hydroxylated m-HfO₂(-111) surface with terminal OH, bridging OH and H₂O coverages of 2.3, 2.3 and 2.3 nm⁻², Cl atom (bonded to Mo) of intact adsorbed MoO2Cl2, adsorption density 0.76 nm⁻²; r2SCAN ΔSCF on r2SCAN+rVV10 geometries (remark: not checked against measurements; a bond of the surface opens); Cl 2p3/2 binding energy shift relative to Cl bonded to Mo in gas-phase MoO₂Cl₂ -2.77 eV; Cl 2p3/2 BE shift, initial-state part (reference: Cl bonded to Mo in gas-phase MoO₂Cl₂) -1.41 eV; final-state contribution to the Cl 2p3/2 core-level shift relative to Cl bonded to Mo in gas-phase MoO₂Cl₂ -1.36 eV
Dy₂O₃ in Ia-3, Pd interstitial (Pdᵢ), chemical potentials referenced to the elemental phases; hybrid DFT (HSE06) (remark: a lower state may be missing; a hybrid suits this metal reservoir poorly; the guest's 4f shell is frozen; not checked against measurements); ΔHf (EF = E_VBM + Eg/2) 3.40 eV; stable charge state q at midgap EF 1 e; formation energy (charge +4, Fermi level at VBM) -2.95 eV; formation energy (charge +3, Fermi level at VBM) -2.32 eV; formation energy (charge +2, Fermi level at VBM) -1.30 eV; formation energy (charge +1, Fermi level at VBM) 0.67 eV
amorphous ternary oxide containing indium and gallium in a mole ratio of 2 to 1, Ga atom (bonded to 5 O at 1.85 to 2.07 Å), quenched sample no. 5, free of defects; r2SCAN with semicore states (remark: such values missed their lab check; a learned potential made the glass); quadrupole interaction constant C_Q of the ⁷¹Ga nucleus 14.3 MHz
gas-phase protolysis W((CH3)3CN)2(N(CH3)2)2 + N2H4 → W((CH3)3CN)2(N(CH3)2)(NH2NH) + HN(CH3)2; PBE0-D3(BJ)//ωB97X-D3(BJ) (remark: the same calculation in ωB97M-V missed its lab check on activation energies); activation enthalpy ΔH‡ at 298 K for the singlet pathway from isolated reactants 28.3 kJ/mol
excess bromine atom in a-WSi₂, ensemble average over cells, strongest binding site half occupied when equilibrated with ideal Br₂ gas; DFT (r2SCAN) (remark: not checked against measurements; the glass itself settled at a site, which makes this unsure; a site's energy may be too low, if the glass itself settled; a most stable site has a host atom moved to another place, and a lower one may have been missed; a learned potential made the glass); log₁₀[p_gas(25 °C)/bar] 62.2; log₁₀[p_gas(100 °C)/bar] 51.6; log₁₀[p_gas(400 °C)/bar] 32.8
CHCHCCC on η2-CuAl(001), Al/Cu termination, axes chosen so that b < c < a; rev-vdW-DF2; closest C(ads)–Al(surf) contact 2.00 Å; closest C(ads)–Cu(surf) contact 2.17 Å; r_max(C–C), adsorbate-internal bonds 1.43 Å; length of the C–H bond in the adsorbed state 1.10 Å
a single Ir adatom on bare ZrN(100); RPBE (remark: the same calculation in r2SCAN+rVV10 missed its lab check on metal adatoms; the program warned about an electronic state); energy change on adsorbing an isolated atom on the surface (negative if bound) -4.830 eV
Cl interstitial in amorphous In-Ga-Zn-O (In:Ga:Zn = 1:3:2), relative to ½Cl₂ with EF at the conduction band minimum, for a site whose q = -1 configuration is chloride, Cl bridging two Ga atoms at 2.35 and 2.55 Å; hybrid DFT (HSE06) (remark: a learned potential made the glass; not checked against measurements; one site in one model; includes a lasting rearrangement of the glass); ΔEf (charge -1) -1.05 eV
Pt_Ru in a-Ru₅₀Ta₅₀, arithmetic mean over sites; DFT (r2SCAN) (remark: not checked against measurements; a learned potential made the glass; only 2 sites gave a value; sites were chosen for an easy hop of the host's atom); solute–vacancy binding energy for an adjacent Ru vacancy (positive = attraction) 0.15 eV; ΔE‡ for the hop into a neighboring Ru vacancy 0.77 eV
cubic (B1) Al₀.₆₇Sc₀.₃₃N with 4.17% cation-site Si and 4.17% anion-site C substitution, stress-free, Al₃₀Sc₁₆Si₂C₂N₄₆ SQS supercell, one configuration; DFT (r2SCAN) (remark: the same calculation in r2SCAN+rVV10 missed its lab check); relative energy with respect to the wurtzite phase 202.1 meV per formula unit
GaAs, Ga on the As site (Ga_As), lowest-energy configuration for each charge state; DD-r2SCAN; principal value of the isotropic elastic dipole tensor, P, for q = -2 and EF = E_VBM (positive = expansive) 2.8 eV
reaction MoO2(CH3C(O)CHC(CH2)O)(acac)* → MoO2(acac)* + CH3C(O)CHC(CH2)O* on Mo(111), acac: acetylacetonate; r2SCAN+rVV10//rev-vdW-DF2 (remark: this method puts whole depositions too far uphill); energy change of the surface reaction, each species adsorbed on its own -0.44 eV
hydroxylated monoclinic ZrO2(001), with 7.5 bridging OH per nm², Hf atom (in C6H16HfN2; bonded to 2 N, and to 3 O of the surface) of the adsorbed product of the step O-H* + O-Hf(NEtMe)3* → (O)2Hf(NEtMe)2* + HNEtMe (earlier: Hf(NEtMe)4 binds at O-H and loses NEtMe as HNEtMe), coverage 0.93 per nm²; r2SCAN ΔSCF on r2SCAN+rVV10 geometries (remark: not checked against measurements; the product may have lower forms; less sure for a transition metal in a compound); ΔEB(Hf 4f7/2) relative to Hf with 4 N nearest neighbors in gas-phase Hf(NEtMe)4 0.53 eV; Hf 4f7/2 initial-state shift vs. Hf bonded to 4 N in gas-phase Hf(NEtMe)4 1.31 eV; core-hole screening contribution to the Hf 4f7/2 BE shift, referenced to Hf bonded to 4 N in gaseous tetrakis(ethylmethylamino)hafnium -0.78 eV
amorphous ternary oxide containing indium and zinc in a mole ratio of 1 to 3, Zn atom (bonded to 4 O; 2.30 Å from the defect) at interstitial H (charge +1; as a hydroxyl; nearest metals Zn at 2.2 Å, Zn at 2.3 Å, Zn at 2.5 Å, Zn at 2.7 Å and Zn at 2.7 Å); DFT (r2SCAN) (remark: such values missed their lab check; a learned potential made the glass; the sign means little, as η is near 1); ⁶⁷Zn NMR quadrupolar coupling parameter C_Q -16.9 MHz; quadrupolar asymmetry 0.90
bixbyite In₂O₃, N–vacancy complex (N_O–V_In), indium site having 6 oxygen neighbours, mean distance 2.19 Å, excess of spin-up over spin-down worth 0 μB at charge +2 and 1 μB at charge +1; HISS (remark: it has rearranged away from the named sites; one charge is never the lowest (negative U); from an extrapolated curve; such barriers missed their lab check, and real ones can be far lower); non-radiative electron-capture barrier by Marcus theory, starting from charge state +2 0.14 eV
B atom inserted into amorphous Ti₄₂Si₈N₅₀, atom relaxed after insertion at the largest voids, unweighted mean over sites; DFT (r2SCAN) (remark: a learned potential made the glass); Bader charge of B at the saddle point of the lowest-barrier hop 0.61 e; Bader volume of B at the saddle point of the lowest-barrier hop 8.6 Å3; magnetic moment of B at the saddle point of the jump with the lowest migration barrier 0 μB; d_min(B–X), X = any atom, at the lowest-energy-barrier saddle point 1.52 Å